r²SCAN predicts that the (131) facet of orthorhombic ScNi4Si (space group Cccm, No. 66) (spin polarisation off) has a γ_surf of 2.14 J/m².

r²SCAN gives the (010) surface of HfZrO4 (space group Pc) a γ_surf of 1.59 J/m².

r2SCAN+rVV10 gives the (010) facet of sylvanite AgAuTe4 a γ_surf of 0.35 J/m².

r²SCAN predicts that the (110) facet of monoclinic Ta6Ga2Ge9As (space group C2, No. 5) has a γ_surf of 1.55 J/m².